| Formula | Space group | Case | Method | Remark | Result |
|---|---|---|---|---|---|
| Ru | P63/mmc, hexagonal | freestanding 0.64-nm-thick (0001)-oriented thin film, 3 atomic layers thick, top surface covered by an ordered oxygen overlayer at 7.9 atoms nm⁻², T = 300 K, current ∥ [11-20], from atomic-sphere projections | r²SCAN | - | fraction of the ballistic conductance carried by the adsorbed O atoms 1.9 %; proportion of the total ballistic conductance G_bal in atomic plane 1, counting from the top 32.9 %; proportion of the total ballistic conductance G_bal in atomic plane 2, counting from the top 28.8 %; proportion of the total ballistic conductance G_bal in atomic plane 3, counting from the top 36.4 % |
| Ir | Fm-3m, cubic | freestanding 1.78-nm-thick (111)-oriented thin film, 8 atomic layers thick, top surface covered by an ordered oxygen overlayer at 7.8 atoms nm⁻², T = 300 K, current ∥ [10-1], from atomic-sphere projections | r²SCAN | - | proportion of the total ballistic conductance G_bal in atomic plane 6, counting from the top 11.1 %; proportion of the total ballistic conductance G_bal in atomic plane 7, counting from the top 13.6 %; proportion of the total ballistic conductance G_bal in atomic plane 8, counting from the top 15.7 % |
| NiAl | Pm-3m, cubic | freestanding 1.21-nm-thick (110)-oriented thin film, decomposed using atomic-sphere projections, conduction along [001] at 300 K, film of 6 atomic planes | r²SCAN | - | relative contribution of atomic layer 1 from the top (aluminum and nickel) to the ballistic conductance 18.7 %; relative contribution of atomic layer 2 from the top (aluminum and nickel) to the ballistic conductance 14.7 %; relative contribution of atomic layer 3 from the top (aluminum and nickel) to the ballistic conductance 16.6 % |
| CoSi | P213, cubic | freestanding 0.66-nm-thick (100)-oriented thin film, 12 atomic layers, both faces Co/Si-terminated and cut 0.87 Å above the next Co/Si layer, with 5.2 O atoms/nm² adsorbed in an ordered layer on the top face, 300 K, current along the less conductive in-plane <100> axis, by projection on atomic spheres | r²SCAN | magnetic here, unlike the bulk, perhaps spuriously | G_layer/G_total (ballistic, layer 6 from the top, Si) 1.2 %; G_layer/G_total (ballistic, layer 7 from the top, Si) 1.1 %; G_layer/G_total (ballistic, layer 8 from the top, Co) 12.7 %; G_layer/G_total (ballistic, layer 9 from the top, Co) 20.6 %; G_layer/G_total (ballistic, layer 10 from the top, Si) 2.8 %; G_layer/G_total (ballistic, layer 11 from the top, Si) 2.2 % |